When a shorted Hf₀.₅Zr₀.₅O₂-based FeCAP (Pca21 phase, (111) orientation) with Rh(111) electrodes (6 cation planes thick, ordered alloy, fcc Rh strained to fit the film, abrupt single-domain model, polarization counted from cubic fluorite, with 1 O added for each outermost cation at its top interface, polarized toward the top interface, at the interface that the polarization points toward) is calculated with r²SCAN+rVV10 (remark: not checked against measurements), the 2D density of O(film)···Rh(electrode) close contacts is 26.5 per nm², the minimum d(O–Rh) across the interface (film O, electrode Rh) is 1.97 Å, the average O(film)–Rh(electrode) contact distance is 2.03 Å, the 2D density of Zr(film)···Rh(electrode) close contacts is 4.4 per nm², the minimum d(Zr–Rh) across the interface (film Zr, electrode Rh) is 3.57 Å and the average Zr(film)–Rh(electrode) contact distance is 3.62 Å.